{"formula": "Cl-terminated Si(100)-(2×1), one Cl per dimer atom, after substituting F for 6.8 Cl per nm²", "case": "removal of one surface atom as SiF4(g), surface unit cell of 1.18 nm²", "xc": "r²SCAN+rVV10", "remark": "not checked against measurements; an upper bound", "removal energy (at the easiest site found, with any ligands taken from the surface) [eV]": 4.25}